DFT results

Compound	Symmetry	Case	Method	Result
BaCaGeS₄	P2₁/m	Cl replacing S (site 1 of 3), 1/16 substitution	DFT (r2SCAN)	total spin moment ms of the cell 1 Bohr magnetons; largest local magnetic moment (spin contribution) 0.219 Bohr magnetons
O₆ThTiZr (010)	Cm	film thickness 7.8 Å	hybrid DFT (HSE06)	calculated direct band gap 5.076 eV
rhombohedral potassium niobate	-	Rb replacing K, 1/7 substitution	DFT (r2SCAN)	a-axis lattice constant 5.693 Å; unit cell dimension c 7.004 Å; average distance from the impurity site to the 12 nearest atoms 2.870 Å; volumetric strain based on volume per atom 0.737 %
Ge₂SiSn	Imm2	-	DFT (r2SCAN)	E_form 0.1 eV per atom